Calculated properties

- neutral Mn atom interacting with a neutral Ge atom in vacuum, lowest-energy state found, ratio of the interatomic potential to the unscreened nuclear repulsion: scalar-relativistic r2SCAN (remark: not checked against measurements) screening function (0.6 Å apart) 0.0362, screening function (0.7 Å apart) 0.0251, screening function (0.8 Å apart) 0.0178, screening function (0.9 Å apart) 0.0124, screening function (1 Å apart) 0.00857, screening function (1.1 Å apart) 0.00595
- an isolated pair of neutral Li and B atoms, lowest electronic state found, the interaction energy over the bare nuclei's repulsion: scalar-relativistic r2SCAN (remark: not checked against measurements) screening function (1.2 Å apart) 0.0189, screening function (1.3 Å apart) 0.0119, screening function (1.4 Å apart) 0.00583, screening function (1.5 Å apart) 0.000932, screening function (1.6 Å apart) -0.00288, screening function (1.8 Å apart) -0.00931
- neutral Ar atom interacting with a neutral Tc atom in vacuum, lowest-energy state found, ratio of the interatomic potential to the unscreened nuclear repulsion: scalar-relativistic r2SCAN (remark: not checked against measurements; r2SCAN's free Tc atom has a configuration that isn't the lowest in CCSD(T)) screening function (0.9 Å apart) 0.0152, screening function (1 Å apart) 0.0106, screening function (1.1 Å apart) 0.00759, screening function (1.2 Å apart) 0.00554, screening function (1.3 Å apart) 0.00402, screening function (1.4 Å apart) 0.00292
- neutral Ca atom interacting with a neutral Hf atom in vacuum, lowest-energy state found, ratio of the interatomic potential to the unscreened nuclear repulsion: scalar-relativistic r2SCAN (remark: not checked against measurements; lacks spin-orbit coupling, which matters here) screening function (2.8 Å apart) -8.63e-05
- neutral Hg atom interacting with a neutral Bi atom in vacuum, lowest-energy state found, ratio of the interatomic potential to the unscreened nuclear repulsion: scalar-relativistic r2SCAN (remark: not checked against measurements; lacks spin-orbit coupling, which matters here) screening function (1.2 Å apart) 0.00226, screening function (1.3 Å apart) 0.00161, screening function (1.4 Å apart) 0.00113, screening function (1.5 Å apart) 0.000794, screening function (1.6 Å apart) 0.000556, screening function (1.8 Å apart) 0.000270
- neutral Ge atom interacting with a neutral Hf atom in vacuum, lowest-energy state found, ratio of the interatomic potential to the unscreened nuclear repulsion: scalar-relativistic r2SCAN (remark: not checked against measurements) screening function (0.8 Å apart) 0.0111, screening function (0.9 Å apart) 0.00757
- neutral Sb atom interacting with a neutral Ta atom in vacuum, lowest-energy state found, ratio of the interatomic potential to the unscreened nuclear repulsion: scalar-relativistic r2SCAN (remark: not checked against measurements) screening function (0.9 Å apart) 0.00753, screening function (1 Å apart) 0.00532
- neutral Co atom interacting with a neutral Xe atom in vacuum, lowest-energy state found, ratio of the interatomic potential to the unscreened nuclear repulsion: scalar-relativistic r2SCAN (remark: not checked against measurements; r2SCAN's free Co atom has a configuration that isn't the lowest in CCSD(T)) screening function (1.6 Å apart) 0.000893, screening function (1.8 Å apart) 0.000421, screening function (2 Å apart) 0.000200, screening function (2.2 Å apart) 8.67e-05, screening function (2.4 Å apart) 2.67e-05, screening function (2.6 Å apart) 1.78e-06
- an isolated pair of neutral Mg and Mn atoms, lowest electronic state found, the interaction energy over the bare nuclei's repulsion: scalar-relativistic r2SCAN (remark: not checked against measurements) screening function (1 Å apart) 0.0142, screening function (1.1 Å apart) 0.0101, screening function (1.2 Å apart) 0.00724, screening function (1.3 Å apart) 0.00528, screening function (1.4 Å apart) 0.00393, screening function (1.5 Å apart) 0.00300
- an isolated pair of neutral Pd and W atoms, lowest electronic state found, the interaction energy over the bare nuclei's repulsion: scalar-relativistic r2SCAN (remark: not checked against measurements; lacks spin-orbit coupling, which matters here) screening function (1.1 Å apart) 0.00323, screening function (1.2 Å apart) 0.00216, screening function (1.3 Å apart) 0.00143, screening function (1.4 Å apart) 0.000927, screening function (1.5 Å apart) 0.000585, screening function (1.6 Å apart) 0.000352
- neutral As atom interacting with a neutral Zr atom in vacuum, lowest-energy state found, ratio of the interatomic potential to the unscreened nuclear repulsion: scalar-relativistic r2SCAN (remark: not checked against measurements; r2SCAN's free Zr atom has a configuration that isn't the lowest in CCSD(T)) screening function (1.6 Å apart) 0.000897, screening function (1.8 Å apart) 0.000193, screening function (2 Å apart) -0.000195, screening function (2.2 Å apart) -0.000362
- neutral F atom interacting with a neutral K atom in vacuum, lowest-energy state found, ratio of the interatomic potential to the unscreened nuclear repulsion: scalar-relativistic r2SCAN (remark: not checked against measurements) screening function (0.125 Å apart) 0.445, screening function (0.15 Å apart) 0.393, screening function (0.2 Å apart) 0.308, screening function (0.25 Å apart) 0.241, screening function (0.3 Å apart) 0.193, screening function (0.35 Å apart) 0.157
- neutral Zr atom interacting with a neutral Pb atom in vacuum, lowest-energy state found, ratio of the interatomic potential to the unscreened nuclear repulsion: scalar-relativistic r2SCAN (remark: not checked against measurements; r2SCAN's free Zr atom has a configuration that isn't the lowest in CCSD(T); lacks spin-orbit coupling, which matters here) screening function (1.1 Å apart) 0.00441, screening function (1.2 Å apart) 0.00321, screening function (1.3 Å apart) 0.00236, screening function (1.4 Å apart) 0.00173, screening function (1.5 Å apart) 0.00125, screening function (1.6 Å apart) 0.000892
- neutral Ca atom interacting with a neutral Sc atom in vacuum, lowest-energy state found, ratio of the interatomic potential to the unscreened nuclear repulsion: scalar-relativistic r2SCAN (remark: not checked against measurements) screening function (1.8 Å apart) 0.00109, screening function (2 Å apart) 0.000557, screening function (2.2 Å apart) 0.000250, screening function (2.4 Å apart) 7.44e-05, screening function (2.6 Å apart) -0.000133, screening function (2.8 Å apart) -0.000266
- an isolated pair of neutral Ne and Ti atoms, lowest electronic state found, the interaction energy over the bare nuclei's repulsion: scalar-relativistic r2SCAN (remark: not checked against measurements) screening function (0.125 Å apart) 0.430, screening function (0.15 Å apart) 0.376, screening function (0.2 Å apart) 0.289, screening function (0.25 Å apart) 0.225, screening function (0.3 Å apart) 0.180, screening function (0.35 Å apart) 0.149
- neutral Kr atom interacting with a neutral Au atom in vacuum, lowest-energy state found, ratio of the interatomic potential to the unscreened nuclear repulsion: scalar-relativistic r2SCAN (remark: not checked against measurements) screening function (0.8 Å apart) 0.0123, screening function (0.9 Å apart) 0.00848, screening function (1 Å apart) 0.00586, screening function (1.1 Å apart) 0.00407, screening function (1.2 Å apart) 0.00285, screening function (1.3 Å apart) 0.00201
- neutral Ca atom interacting with a neutral Sr atom in vacuum, lowest-energy state found, ratio of the interatomic potential to the unscreened nuclear repulsion: scalar-relativistic r2SCAN (remark: not checked against measurements) screening function (2 Å apart) 0.000947, screening function (2.2 Å apart) 0.000613, screening function (2.4 Å apart) 0.000424, screening function (2.6 Å apart) 0.000309, screening function (2.8 Å apart) 0.000243, screening function (3 Å apart) 0.000148
- an isolated pair of neutral Cu and Pb atoms, lowest electronic state found, the interaction energy over the bare nuclei's repulsion: scalar-relativistic r2SCAN (remark: not checked against measurements) screening function (0.35 Å apart) 0.0851, screening function (0.4 Å apart) 0.0667, screening function (0.45 Å apart) 0.0531, screening function (0.5 Å apart) 0.0424, screening function (0.6 Å apart) 0.0269, screening function (0.7 Å apart) 0.0175
- neutral Mo atom interacting with a neutral Ir atom in vacuum, lowest-energy state found, ratio of the interatomic potential to the unscreened nuclear repulsion: scalar-relativistic r2SCAN (remark: not checked against measurements) screening function (0.8 Å apart) 0.0114, screening function (0.9 Å apart) 0.00758, screening function (1 Å apart) 0.00503
- neutral Mn atom interacting with a neutral I atom in vacuum, lowest-energy state found, ratio of the interatomic potential to the unscreened nuclear repulsion: scalar-relativistic r2SCAN (remark: not checked against measurements) screening function (1.3 Å apart) 0.00323, screening function (1.4 Å apart) 0.00227, screening function (1.5 Å apart) 0.00155, screening function (1.6 Å apart) 0.00102, screening function (1.8 Å apart) 0.000344, screening function (2 Å apart) -1.46e-05
- an isolated pair of neutral Kr and Hf atoms, lowest electronic state found, the interaction energy over the bare nuclei's repulsion: scalar-relativistic r2SCAN (remark: not checked against measurements; lacks spin-orbit coupling, which matters here) screening function (1.8 Å apart) 0.000478, screening function (2 Å apart) 0.000254, screening function (2.2 Å apart) 0.000136, screening function (2.4 Å apart) 7.54e-05, screening function (2.6 Å apart) 4.41e-05, screening function (2.8 Å apart) 2.59e-05
- neutral F atom interacting with a neutral Pb atom in vacuum, lowest-energy state found, ratio of the interatomic potential to the unscreened nuclear repulsion: scalar-relativistic r2SCAN (remark: not checked against measurements) screening function (0.6 Å apart) 0.0364, screening function (0.7 Å apart) 0.0248, screening function (0.8 Å apart) 0.0172
- neutral H atom interacting with a neutral Ne atom in vacuum, lowest-energy state found, ratio of the interatomic potential to the unscreened nuclear repulsion: scalar-relativistic r2SCAN (remark: not checked against measurements) screening function (1.2 Å apart) 0.0153, screening function (1.3 Å apart) 0.0121, screening function (1.4 Å apart) 0.00948, screening function (1.5 Å apart) 0.00733, screening function (1.6 Å apart) 0.00559, screening function (1.8 Å apart) 0.00313
- an isolated pair of neutral Mo and Ta atoms, lowest electronic state found, the interaction energy over the bare nuclei's repulsion: scalar-relativistic r2SCAN (remark: not checked against measurements; lacks spin-orbit coupling, which matters here) screening function (1.1 Å apart) 0.00312, screening function (1.2 Å apart) 0.00200, screening function (1.3 Å apart) 0.00124, screening function (1.4 Å apart) 0.000723, screening function (1.5 Å apart) 0.000375, screening function (1.6 Å apart) 0.000152